DFT results

The (100) face of tetragonal Cs2TeCl4Br2 (space group I4/mmm) (11.3 Å slab) was studied in PBEsol+D3(BJ), where its ionization potential (IP) equals 6.27 eV.

A film, in (010) orientation, of Pd-Ag compound Pd5Ag (roughly 12 Å in thickness, outermost Pd sites occupied by Au) was studied in HSE06, where its electronic DOS in a window of about ±0.2 eV centered on the Fermi energy equals 0.530 states/eV per atom.

A neutral tellurium vacancy (VTe) in orthorhombic La2NTe (space group Cccm) (pure-element reservoirs, 32-atom supercell) was studied in PBEsol, where its energy of formation equals 3.45 eV.

A two-dimensional (2D) nanosheet of monoclinic TiSn3S2Se6 (space group Cm) (2-layer slab) was studied in r2SCAN+D3(BJ), where its theoretical band-gap energy equals 0.34 eV.

Within PBEsol+DMFT, orthorhombic strontium copper sulfide (Sr2CuS3) (space group Immm) is found to have a long-time d-shell moment in the paramagnet (maximum over sites) of 0.014 μ_B, a largest instantaneous d-electron local moment of 0.377 μ_B and a quasiparticle mass renormalisation of 1.002.

Within HSE06, Co6Ge2Si (space group P-62m) (remark: doubtful: the cell isn't fully relaxed) is found to have a formation energy from the elements of -0.13 eV/atom.

The (010) surface of La3As2S (space group Immm) (9.0 Å film) was studied in r2SCAN, where its γ_surf equals 0.66 J/m2.

A neutral Ni vacancy (next to 2 Hf, 9 Ni and 1 P) in HfNi11P (space group C2/m) (26-atom cell, from the pure elements) was studied in HSE06 (remark: doubtful: it includes the strain energy of another functional's geometry), where its energy of formation equals 0.84 eV.

The (110) face of tetragonal Ti-Ta-Ir compound TiTaIr2 (space group P4/mmm) (6.1 Å slab) was studied in LDA, where its WF equals 4.78 eV.

Within r2SCAN+SOC, a molybdenum-on-tungsten substitution (Mo_W) in tetragonal V-W-Cr compound VWCr2 (space group P4/mmm) (1-in-8 replacement) is found to have a substitution energy E_sub of 0.05 eV.

The (001) face of monoclinic Au-Zn-Al compound Au5Zn2Al2 (space group C2/m) (5.2 Å slab) was studied in HSE06 (remark: doubtful: it includes the strain energy of another functional's geometry), where its γ_surf equals 0.62 J/m2.

The (10-10) face of hexagonal Mg-Y-Ir-Zn compound Mg3Y3IrZn2 (space group P-62m) (12.3 Å slab) was studied in PBEsol, where its γ_surf equals 1.17 J/m2.

Within SCAN+rVV10, Ag2Hg6BiSbO12 (space group R-3) is found to have an electron effective mass m* of 0.69 m_0.

Within r2SCAN, the (110) face of orthorhombic Co-Pt-Cu compound Co2Pt2Cu (space group Imm2) (6.4 Å slab) is found to have an electronic DOS in a window of about ±0.2 eV centered on the Fermi energy of 0.743 states/eV per atom, a spin polarization near the Fermi level of -53.66 % and a highest spin magnetic moment among all atomic sites of 2.174 μ_B.

Within PBEsol, trigonal Nb-Fe-Co-Al compound Nb3Fe7CoAl (space group P3m1) (remark: not the ground state) is found to have an electronic DOS in a window of about ±0.4 eV centered on the Fermi energy of 1.178 states/eV per atom, a spin polarization near the Fermi level of -0.26 % and a highest spin magnetic moment among all atomic sites of 1.247 μ_B.

NiBi2F8 (space group C2/m) was studied in HSE06 (remark: not the ground state), where its theoretical band-gap energy equals 5.25 eV.